Simulation summary

crystal & case & theory & remark & ΔEB(O 1s, initial state) with respect to the pristine-film O average [eV] & initial-state oxygen 1s core-electron binding energy minus that of the same atom without the defect [eV] \\
\hline
amorphous-phase InGaZnO4 & O atom (bonded to 3 Ga and 1 Zn; 2.75 Å from the defect) at an O vacancy (charge +2; the missing O was bonded to 1 In, 2 Ga and 1 Zn; nearest metals Ga at 2.3 Å, In at 2.4 Å, Ga at 2.5 Å, Ga at 2.8 Å and Zn at 2.9 Å) & r2SCAN & not checked against measurements; a learned potential made the glass; without the cell's charged background, about 0.2 eV higher per unit of positive charge; with the core hole its sign may differ & 0.52 & 0.35 \\